Simulation summary

DFT (r2SCAN) predicts that cubic ordered Hf0.125Ti0.875N (Fm-3m) has a mean Bader atomic volume of hafnium of 10.1 Å3, a mean Bader atomic volume of titanium of 7.8 Å3 and a mean Bader atomic volume of nitrogen of 11.4 Å3.

DFT (r2SCAN) predicts that triclinic Au2CLa8Ru (P-1) has a mean Bader atomic volume of lanthanum of 30.1 Å3, a mean Bader atomic volume of ruthenium of 30.5 Å3, a mean Bader atomic volume of gold of 37.0 Å3 and a mean Bader atomic volume of carbon of 18.7 Å3.